DFT results

We ran r2SCAN+rVV10 on KLiNbBr6 (space group C2/c) and found that its valence-band hole effective mass at an angle of 16° to a is 2.5 m₀, its hole effective mass at 16° from the normal to the ab plane is 7.0 m₀ and its hole effective mass along b is 39 m₀.
When the 193Ir Mössbauer spectrum of LiNiIrF₆ (space group P4₂nm) is calculated with r2SCAN, the isomer shift (IS) at the Ir site relative to Ir metal is -3.11 mm/s.
When YZr₅ (space group P6̄2m) is calculated with r2SCAN, the imaginary part of the dielectric constant due to interband transitions at 3 eV is 15 and the imaginary part of the dielectric constant due to interband transitions at 5 eV is 6.8.
When La₃YMg (space group C2/m) is calculated with r2SCAN, the ρλ product along the least favorable axis is 42.7 ×10⁻¹⁶ Ω m² and the degree of spin polarization of the current is -5 %.
We ran HSE06 on C12H18IN (space group P21) and found that its calculated minimum vertical gap between the valence and conduction bands is 4.48 eV, its calculated band gap including spin-orbit coupling is 4.21 eV and its calculated direct band gap with SOC is 4.22 eV.
We ran r2SCAN+rVV10 shifted to the HSE06 gap on TlCl (space group Cmcm) and found that its RI at 589 nm (along a) is 2.25, its RI at 589 nm (along b) is 2.35 and its RI at 589 nm (along c) is 2.39. As measured, TlCl (Pm-3m) has a refractive index of 2.193 (single crystal). As measured, TlCl (cubic, Pm-3m) has a refractive index of 2.247 (at 589 nm).
When Y2Ir2Zn3 (space group C2/m) is calculated with r2SCAN, the NN Ir–Zn separation is 2.55 Å and the NN Y–Ir separation is 2.86 Å.
When Er-211 (BaEr₂CuO₅) is calculated with r2SCAN, the separation of the two highest valence bands in the VBM spin channel is 0.00 eV.
When CaPd₂P (space group Cmcm) is calculated with r2SCAN, the average Bader charge of Ca is 1.40 e, the average Bader charge of Pd is -0.44 e and the average Bader charge of P is -0.52 e.
When NpSe4Br6 (space group P-1) is calculated with HSE06, the calculated energy band gap is 1.22 eV.
When Ta₃MoS₆ (space group P6₃22) is calculated with r2SCAN, the volume per atom is 17.7 Å3/atom.
When Ta₄FeSi₃ (space group I4/mcm) is calculated with r2SCAN, the volume per atom is 14.9 Å3/atom.